With transition-state theory on r2SCAN+rVV10, we obtain for the reaction [I]* + Hf(NMe2)4 → NMe2* + [I]Hf(NMe2)3* (Hf(NMe2)4 = tetrakis(dimethylamido)hafnium) at a full inhibitor layer of iodoethane (bound by EtI → C2H4* + I* + ½ H2; 2.5 per nm²), less one molecule per cell, on clean Ru(0001) (in-plane cell area 1.57 nm², pressure of the gas 10 Pa) (remark: not checked against measurements; with estimated vibrations) a log10 of the pre-exponential factor for the reaction from the adsorbed state in s⁻¹ at 250 °C of 13.1 and a log10 k_fwd (k_fwd in s⁻¹, adsorbed reactant) at 250 °C of 5.9.
Calculations on the reaction HfCp(NMe2)3 → Hf(C5H5)(NMe2)2* + NMe2* (HfCp(NMe2)3 = (cyclopentadienyl)tris(dimethylamido)hafnium) at a full inhibitor layer of pyridine (bound by pyridine → C5H4N* + ½ H2; 4.7 per nm²), less one molecule per cell, on clean W(110) (in-plane cell area 1.48 nm², pressure of the gas 10 Pa) with transition-state theory on r2SCAN+rVV10 (remark: not checked against measurements; a structure isn't fully relaxed; from a constrained structure, not a true saddle; the inhibitors move aside, over an unknown barrier; with estimated vibrations) yield a log10 of the pre-exponential factor for the reaction from the adsorbed state in s⁻¹ at 250 °C of 8.2 and a log10 k_fwd (k_fwd in s⁻¹, adsorbed reactant) at 250 °C of -22.6.
With transition-state theory on r2SCAN+rVV10, we obtain for the reaction O-H* + MoCl5 → O-MoCl4* + HCl at a full inhibitor layer of pinacolborane (bound by HBpin + H* → BC6H12O2* + H2; 2.8 per nm²) on a-SiO2 slab with 4.1 surface OH per nm² (in-plane cell area 1.45 nm², pressure of the gas 10 Pa) (remark: not checked against measurements; one patch of a glass that a learned potential made; the reference layer relaxed to a lower form; the slab has a lower form; with estimated vibrations) a log10 of the pre-exponential factor for the reaction from the adsorbed state in s⁻¹ at 400 °C of 12.2 and a log10 k_fwd (k_fwd in s⁻¹, adsorbed reactant) at 400 °C of -3.9.
With transition-state theory on r2SCAN+rVV10, we obtain for the reaction MoO2Br2 → MoO2Br2* (in which the surface's Si-N bond parts) at a full inhibitor layer of acetylacetone (enol) (bound by Hacac + NH2* → C5H7O2* + NH3; 3.4 per nm²), less one molecule per cell, on amorphous Si3N4 with 4.3 NH2 and 4.3 NH per nm² (1.16 nm² cell, gas at 10 Pa) (remark: not checked against measurements; an unconfirmed saddle; its edge-sharing tetrahedra may be unusually reactive; one patch of a glass that a learned potential made; the slab has a lower form; with estimated vibrations) a log10 of the pre-exponential factor for the reaction from the adsorbed state in s⁻¹ at 400 °C of 13.2 and a log10 k_fwd (k_fwd in s⁻¹, adsorbed reactant) at 400 °C of -2.5.
With transition-state theory on r2SCAN+rVV10, we obtain for the reaction SiMe3(OMe) → C4H11OSi* + H* (by C-H scission, with the H going to the surface's N; SiMe3(OMe) = methoxytrimethylsilane) on TiN (100), bare (in-plane cell area 1.16 nm², pressure of the gas 10 Pa) (remark: this method missed its lab check on sticking probabilities; with estimated vibrations) a log10 of the pre-exponential factor for the reaction from the adsorbed state in s⁻¹ at 250 °C of 12.5 and a log10 k_fwd (k_fwd in s⁻¹, adsorbed reactant) at 250 °C of 4.1.
With transition-state theory on r2SCAN+rVV10, we obtain for the reaction [C2H3O2]* + MoO2Cl2 → Cl* + [C2H3O2]MoO2Cl* at a full inhibitor layer of acetic acid (bound by AcOH + OH* → C2H3O2* + H2O; 5.4 per nm²) on a-Al2O3 slab with 7.2 surface OH per nm² (in-plane cell area 1.11 nm², pressure of the gas 10 Pa) (remark: not checked against measurements; from a constrained structure, not a true saddle; one patch of a glass that a learned potential made; the constraint may raise the top; the reference layer relaxed to a lower form; the slab has a lower form; the top lies beyond the product, and no barrier on the way was located; with estimated vibrations) a log10 of the pre-exponential factor for the reaction from the adsorbed state in s⁻¹ at 400 °C of 13.2.
With transition-state theory on r2SCAN+rVV10, we obtain for the reaction Hf(NEtMe)4 → Hf(NEtMe)3* + NEtMe* (Hf(NEtMe)4 = tetrakis(ethylmethylamido)hafnium) at a full inhibitor layer of butanethiol (bound by BuSH → C4H9S* + ½ H2; 6.1 per nm²) on clean Cu(111) (in-plane cell area 1.48 nm², pressure of the gas 10 Pa) (remark: not checked against measurements; a higher saddle may lie on the way; a surface atom is drawn up, over an unknown barrier; from a constrained structure, not a true saddle; includes a rearrangement of the surface; the top may be a constrained point on the way into the layer; with estimated vibrations) a log10 of the pre-exponential factor for the reaction from the adsorbed state in s⁻¹ at 250 °C of 12.4 and a log10 k_fwd (k_fwd in s⁻¹, adsorbed reactant) at 250 °C of -17.2.
Calculations on the reaction phenol → C6H5O* + H* (by C-H scission) on clean Mo(110) (in-plane cell area 1.12 nm², pressure of the gas 10 Pa) with transition-state theory on r2SCAN+rVV10 (remark: this method missed its lab check on sticking probabilities; with estimated vibrations) yield a log10 of the pre-exponential factor for the reaction from the adsorbed state in s⁻¹ at 250 °C of 12.9 and a log10 k_fwd (k_fwd in s⁻¹, adsorbed reactant) at 250 °C of 5.1.